DFT results

## L11 PdAg in R-3m, rhombohedral
DFT (LDA) results
product of resistivity and electron mean free path in the ab plane: 7.767 10⁻¹⁶ Ω m²
ρλ along the c-axis: 13.69 10⁻¹⁶ Ω m²

## tetragonal Sc2CoIn in P4/mmm, tetragonal, -1.5% (100) biaxial strain
DFT-r2SCAN results
lowest optical-branch frequency at the BZ center (negative for an imaginary mode): 126.1 cm^-1

## monoclinic ordered ZnGa0.5Al0.5 in C2/m, monoclinic, at 16 GPa
DFT (LDA) results
lowest optical-branch frequency at the BZ center (negative for an imaginary mode): 92.65 cm^-1

## cubic Ca7MgSi4 in P-43m, cubic
DFT-HSE06 results
calculated bandgap: 1.08 eV

## cubic MgAuIn in F-43m, cubic
DFT-PBEsol results
bulk modulus K: 74 GPa

## trigonal HgBiSb in P3m1, trigonal
DFT-PBEsol results
N(E) within ~0.4 eV of EF: 0.378 states/eV per atom
highest zone-center phonon frequency of the computed cell: 126.1 cm^-1
E_mix (ref. HgSb2 and HgBi2, both P-3m1): 0.889 meV/atom

## tetragonal ordered Al2SnTe0.5S0.5 in I-4, tetragonal
DFT-HSE06 results
remark: doubtful
directionally averaged hole effective mass (harmonic mean): 0.506 m0

## rhombohedral SrCaPt3Zn in R3m, rhombohedral
PET-OMAD-S (machine-learned potential) results
remark: without LO-TO splitting
highest phonon wavenumber at q = 0 (without LO–TO splitting): 225 cm^-1

## Ga2GeTe in I-42d, at 4 GPa
DFT-PBEsol results
V/N: 24.6 Å³/atom

## orthorhombic GaAlBSb3 in Imm2, orthorhombic
rSCAN results
remark: doubtful: it includes the strain energy of another functional's geometry
formation enthalpy: 0.07 eV per atom

## monoclinic ordered Na0.5Rb0.5BiTe2 in C2, monoclinic
DFT-PBEsol results
V/N: 37.0 Å³/atom

## tetragonal Ba2AgCuTe2F2 in P-4m2, tetragonal, at 4 GPa
DFT-r2SCAN results
V/N: 22.4 Å³/atom